{"formula": "Sr2RhAgN", "sg": "P4/mmm", "xc": "r2SCAN", "shear modulus [GPa]": 35.6, "Young's modulus [GPa]": 91.2, "Poisson ratio": 0.28, "density [g/cm³]": 5.97, "hydrostatic bulk modulus [GPa]": 62.1, "universal anisotropy index": 1.9}
{"formula": "Sc2NiCu6", "sg": "C2/m", "xc": "r2SCAN", "interband ε2 (3 eV)": 14, "interband ε2 (5 eV)": 7.6}
{"formula": "triclinic magnesium pyrovanadate", "xc": "r²SCAN shifted to the HSE06 gap", "refractive index at long wavelengths": 2.01, "electronic permittivity": 4.04, "refractive index at 589 nm": 2.08, "birefringence at long wavelengths": 0.167, "birefringence at 589 nm": 0.182, "Abbe number": 22}
{"formula": "NaCuAsO4", "sg": "P21/c", "xc": "r2SCAN", "magnetic moment [μB/atom]": 0.00}